Computed values

According to HSE06, CaMgPH in P4/nmm, #129 has a ΔH<sub>f</sub> of -0.84 eV per atom. According to PET-MAD-S 1.6+D3(BJ) (machine-learned potential), Cd<sub>3</sub>SeTe<sub>2</sub> in I-4m2, #119 has a ΔH<sub>f</sub> of -0.60 eV per atom. At the optPBE-vdW level, Nb<sub>3</sub>SnS<sub>8</sub> in P-3m1, #164 shows a ΔH<sub>f</sub> of -0.95 eV per atom. According to r2SCAN+D3(BJ), CsZn4P2As in P4/mmm has a ΔH<sub>f</sub> of -0.39 eV per atom. According to vdW-DF-C09, TaGeSi in Fdd2, #43 (remark: doubtful: it includes the strain energy of another functional's geometry) has a ΔH<sub>f</sub> of -0.32 eV per atom. At the PBEsol level, ScCu<sub>5</sub> in F-43m, #216 shows a ΔH<sub>f</sub> of -0.17 eV per atom. At the LDA level, Ta3NbTe8 in R-3m shows a ΔH<sub>f</sub> of -0.35 eV per atom. At the HSE06 level, MgSeO<sub>4</sub> in Cmcm, #63 (remark: doubtful: it includes the strain energy of another functional's geometry) shows a ΔH<sub>f</sub> of -1.49 eV per atom. Experimentally, MgSeO4 (phase not stated) has a formation enthalpy of -968.51 kJ/mol (298 K). According to PBEsol, BAl<sub>2</sub>As<sub>3</sub> in P3m1, #156 has a ΔH<sub>f</sub> of -0.10 eV per atom. At the optB88-vdW level, TaVSi2As2 in P4mm shows a ΔH<sub>f</sub> of -0.37 eV per atom. At the r2SCAN-L level, Mg<sub>3</sub>Pt<sub>2</sub>Au in P4/mmm, #123 shows a ΔH<sub>f</sub> of -0.76 eV per atom. At the r2SCAN level, Ba<sub>2</sub>BO<sub>3</sub>Br in P-3m1, #164 shows a ΔH<sub>f</sub> of -2.99 eV per atom. At the r2SCAN+rVV10 level, Pb<sub>2</sub>AlNbO<sub>6</sub> in P4/mmm, #123 (remark: doubtful: it includes the strain energy of another functional's geometry) shows a ΔH<sub>f</sub> of -2.43 eV per atom. At the rev-vdW-DF2 level, BaIr2P2 in I4/mmm shows a ΔH<sub>f</sub> of -0.86 eV per atom. At the LDA level, Rb<sub>3</sub>Tl<sub>2</sub>InO<sub>6</sub> in C2/m, #12 (remark: doubtful: it includes the strain energy of another functional's geometry) shows a ΔH<sub>f</sub> of -1.50 eV per atom. At the PBEsol level, LaYAl<sub>2</sub> in Amm2, #38 shows a ΔH<sub>f</sub> of -0.35 eV per atom.